Relaxed structures from a DFT study of Se on As's site next to Si on As's site in GaAs (F-43m)

They can include metastable forms, forms that only their symmetry keeps from distorting, and reference structures, such as a clean host or a free molecule. Many lattices were held, and may come from another functional. Learned potentials proposed many of the starting structures, and made any amorphous part.

A supercell with the defect (30 As, 32 Ga, 1 Se and 1 Si atoms), relaxed in r2SCAN:
64
Lattice="0 0 -11.3358 11.3362 0 0 0 -11.3362 0" pbc="T T T"
Ga 5.65 -11.321 -11.332
Ga 8.511 -8.511 -11.332
Ga 5.725 -5.726 -11.285
Ga 11.321 -5.649 -11.332
Ga 2.718 -2.717 -11.33
As 1.399 -9.915 -9.92
As 7.085 -9.92 -9.916
As 4.233 -7.087 -9.913
As 9.92 -7.085 -9.917
As 1.425 -4.254 -9.916
As 7.086 -4.234 -9.914
As 4.254 -1.425 -9.916
As 9.913 -1.4 -9.92
Ga 2.825 -11.325 -8.512
Ga -0.001 -8.501 -8.498
Ga 5.671 -8.504 -8.5
Ga 2.824 -5.658 -8.494
Ga 8.504 -5.671 -8.5
Ga 5.658 -2.823 -8.494
Ga 11.325 -2.825 -8.512
Ga 8.502 0.001 -8.498
As 4.25 -9.919 -7.084
As 9.919 -9.919 -7.081
As 1.417 -7.084 -7.086
As 7.085 -7.085 -7.082
As 4.248 -4.248 -7.084
As 9.919 -4.25 -7.084
As 1.406 -1.406 -7.091
As 7.084 -1.417 -7.086
Ga 5.675 -11.335 -5.671
Ga 11.331 -11.331 -5.652
Ga 2.821 -8.504 -5.673
Ga 8.503 -8.503 -5.666
Ga 5.663 -5.663 -5.676
Ga 11.335 -5.675 -5.67
Ga 2.825 -2.825 -5.681
Ga 8.504 -2.821 -5.673
As 4.266 -7.095 -4.254
As 7.095 -4.265 -4.254
As 1.395 -4.228 -4.262
As 4.228 -1.395 -4.262
As 1.433 -9.919 -4.248
As 7.088 -9.921 -4.248
As 9.921 -7.088 -4.247
As 9.919 -1.433 -4.249
Ga 2.768 -5.717 -2.903
Ga 5.716 -2.767 -2.903
Ga 8.518 -11.333 -2.835
Ga 5.668 -8.515 -2.826
Ga 11.333 -8.519 -2.835
Ga 8.515 -5.667 -2.825
Ga 0.03 -2.791 -2.79
Ga 2.792 -0.03 -2.79
Si 1.401 -1.401 -1.452
As 4.244 -9.918 -1.428
As 9.929 -9.93 -1.394
As 1.408 -7.085 -1.402
As 7.096 -7.096 -1.426
Se 4.264 -4.265 -1.412
As 9.918 -4.244 -1.429
As 7.084 -1.408 -1.402
Ga 2.829 -8.517 -0.002
Ga 8.517 -2.83 -0.002
Ga 0.05 -0.051 -0.031

A supercell with the defect (30 As, 32 Ga, 1 Se and 1 Si atoms), relaxed in HSE06:
64
Lattice="0 0 -11.3358 11.3362 0 0 0 -11.3362 0" pbc="T T T"
Ga 5.651 -11.323 -11.332
Ga 8.508 -8.508 -11.333
Ga 5.72 -5.72 -11.288
Ga 11.323 -5.651 -11.332
Ga 2.716 -2.716 -11.326
As 1.4 -9.915 -9.919
As 7.085 -9.92 -9.918
As 4.234 -7.086 -9.915
As 9.919 -7.085 -9.918
As 1.425 -4.256 -9.915
As 7.086 -4.234 -9.915
As 4.256 -1.425 -9.914
As 9.915 -1.4 -9.92
Ga 2.827 -11.327 -8.51
Ga 0 -8.502 -8.498
Ga 5.671 -8.504 -8.501
Ga 2.826 -5.661 -8.493
Ga 8.504 -5.671 -8.501
Ga 5.661 -2.826 -8.492
Ga 11.327 -2.827 -8.511
Ga 8.502 0 -8.499
As 4.25 -9.918 -7.085
As 9.92 -9.92 -7.082
As 1.416 -7.084 -7.086
As 7.085 -7.085 -7.084
As 4.249 -4.25 -7.084
As 9.918 -4.25 -7.085
As 1.408 -1.409 -7.089
As 7.084 -1.416 -7.085
Ga 11.332 -11.333 -5.654
Ga 2.822 -8.503 -5.672
Ga 8.504 -8.504 -5.667
Ga -0.001 -5.673 -5.67
Ga 5.665 -5.666 -5.675
Ga 2.828 -2.828 -5.678
Ga 8.503 -2.823 -5.672
Ga 5.673 0.001 -5.67
As 4.265 -7.093 -4.253
As 7.093 -4.266 -4.253
As 1.394 -4.228 -4.261
As 4.227 -1.394 -4.261
As 1.432 -9.918 -4.25
As 7.087 -9.92 -4.249
As 9.92 -7.087 -4.249
As 9.918 -1.433 -4.25
Ga 2.768 -5.715 -2.902
Ga 5.715 -2.769 -2.902
Ga 8.517 -11.333 -2.836
Ga 5.668 -8.515 -2.826
Ga 11.333 -8.517 -2.836
Ga 8.515 -5.668 -2.826
Ga 0.027 -2.792 -2.79
Ga 2.792 -0.028 -2.79
Si 1.399 -1.399 -1.451
As 4.246 -9.918 -1.429
As 9.926 -9.926 -1.397
As 1.409 -7.085 -1.402
As 7.092 -7.092 -1.427
Se 4.261 -4.261 -1.412
As 9.917 -4.246 -1.429
As 7.085 -1.409 -1.402
Ga 2.831 -8.519 -0.001
Ga 8.518 -2.831 -0.001
Ga 0.046 -0.046 -0.03

A supercell with the defect (30 As, 32 Ga, 1 Se and 1 Si atoms), relaxed in PBEsol:
64
Lattice="0 0 -11.3358 11.3362 0 0 0 -11.3362 0" pbc="T T T"
Ga 5.65 -11.322 -11.331
Ga 8.51 -8.51 -11.333
Ga 5.72 -5.721 -11.289
Ga 11.322 -5.65 -11.331
As 1.398 -9.915 -9.921
As 7.085 -9.92 -9.917
As 4.232 -7.087 -9.914
As 9.92 -7.085 -9.917
As 1.426 -4.254 -9.917
As 7.087 -4.233 -9.914
As 4.254 -1.427 -9.917
As 9.914 -1.399 -9.921
Ga 2.828 -11.327 -8.513
Ga 0 -8.502 -8.497
Ga 5.671 -8.503 -8.501
Ga 2.825 -5.66 -8.493
Ga 8.504 -5.671 -8.501
Ga 5.66 -2.825 -8.493
Ga 11.326 -2.828 -8.513
Ga 8.502 0 -8.497
As 4.25 -9.919 -7.084
As 9.92 -9.92 -7.081
As 1.417 -7.084 -7.086
As 7.085 -7.085 -7.083
As 9.919 -4.25 -7.084
As 4.249 -4.249 -7.084
As 1.406 -1.406 -7.093
As 7.084 -1.417 -7.086
Ga 11.333 -11.333 -5.652
Ga 2.823 -8.502 -5.672
Ga 8.504 -8.504 -5.666
Ga 0 -5.675 -5.669
Ga 5.665 -5.665 -5.674
Ga 2.826 -2.826 -5.682
Ga 8.502 -2.823 -5.672
Ga 5.675 0 -5.669
As 4.266 -7.095 -4.253
As 7.095 -4.266 -4.253
As 1.393 -4.224 -4.262
As 4.223 -1.393 -4.262
As 1.434 -9.92 -4.249
As 7.088 -9.921 -4.248
As 9.921 -7.089 -4.247
As 9.919 -1.434 -4.249
Ga 2.771 -5.712 -2.9
Ga 5.712 -2.771 -2.9
Ga 8.518 -11.334 -2.835
Ga 5.669 -8.515 -2.826
Ga 11.335 -8.518 -2.835
Ga 8.516 -5.669 -2.825
Ga 0.029 -2.792 -2.79
Ga 2.792 -0.029 -2.79
Si 1.396 -1.396 -1.456
As 4.244 -9.919 -1.429
As 9.93 -9.93 -1.394
As 1.408 -7.084 -1.401
As 7.094 -7.095 -1.427
Se 4.261 -4.261 -1.408
As 9.919 -4.244 -1.43
As 7.084 -1.408 -1.401
Ga 2.83 -8.518 -0.002
Ga 8.517 -2.831 -0.002
Ga 2.715 -2.715 0.001
Ga 0.049 -0.05 -0.029

A supercell with the defect (30 As, 32 Ga, 1 Se and 1 Si atoms), relaxed in RPBE:
64
Lattice="0 0 -11.3358 11.3362 0 0 0 -11.3362 0" pbc="T T T"
Ga 5.65 -11.322 -11.331
Ga 8.51 -8.509 -11.333
Ga 5.721 -5.721 -11.286
Ga 11.322 -5.649 -11.331
As 1.398 -9.917 -9.921
As 7.085 -9.92 -9.917
As 4.23 -7.088 -9.914
As 9.92 -7.085 -9.917
As 1.431 -4.254 -9.92
As 7.088 -4.231 -9.914
As 4.254 -1.431 -9.92
As 9.917 -1.398 -9.921
Ga 2.83 -11.328 -8.514
Ga -0.001 -8.502 -8.498
Ga 5.67 -8.503 -8.501
Ga 2.825 -5.659 -8.493
Ga 8.503 -5.67 -8.501
Ga 5.659 -2.825 -8.493
Ga 11.328 -2.829 -8.514
Ga 8.502 0.001 -8.498
As 4.25 -9.919 -7.085
As 9.92 -9.92 -7.081
As 1.416 -7.084 -7.086
As 7.085 -7.085 -7.083
As 4.249 -4.249 -7.083
As 9.919 -4.25 -7.085
As 1.406 -1.406 -7.093
As 7.084 -1.417 -7.086
Ga 11.333 -11.332 -5.651
Ga 2.823 -8.502 -5.672
Ga 8.503 -8.503 -5.667
Ga -0.001 -5.673 -5.668
Ga 5.664 -5.665 -5.675
Ga 2.825 -2.825 -5.682
Ga 8.501 -2.824 -5.672
Ga 5.673 0.001 -5.669
As 4.266 -7.094 -4.252
As 7.093 -4.267 -4.252
As 1.392 -4.222 -4.26
As 4.222 -1.392 -4.261
As 1.435 -9.92 -4.247
As 7.089 -9.921 -4.247
As 9.921 -7.089 -4.247
As 9.919 -1.435 -4.248
Ga 2.769 -5.71 -2.9
Ga 5.71 -2.769 -2.9
Ga 8.517 -11.334 -2.833
Ga 5.668 -8.515 -2.827
Ga 11.334 -8.517 -2.833
Ga 8.515 -5.668 -2.826
Ga 0.03 -2.788 -2.787
Ga 2.789 -0.031 -2.787
Si 1.397 -1.398 -1.457
As 4.244 -9.92 -1.43
As 9.931 -9.931 -1.392
As 1.408 -7.084 -1.399
As 7.094 -7.094 -1.427
Se 4.26 -4.26 -1.407
As 9.92 -4.244 -1.43
As 7.084 -1.409 -1.4
Ga 2.83 -8.52 -0.002
Ga 8.52 -2.83 -0.002
Ga 2.714 -2.714 -0.006
Ga 0.054 -0.054 -0.033
